Calculated properties

acetic acid adsorbed on hydroxylated monoclinic HfO2(-111), with 2.3 terminal OH and 2.3 bridging OH per nm², molecular adsorbate, areal density 0.76 nm⁻²; r2SCAN+rVV10 (remark: at best metastable, as a reacted form is lower in r2SCAN+rVV10); minimum O-Hf distance between adsorbate O and surface Hf 2.18 Å; shortest hydrogen bond (O-H···O), adsorbate H to acceptor 1.37 Å; largest-magnitude change in O-H bond length on adsorption (signed) 0.119 Å; largest-magnitude change in C-O bond length on adsorption (signed) -0.076 Å; largest-magnitude change in C-H bond length on adsorption (signed) 0.007 Å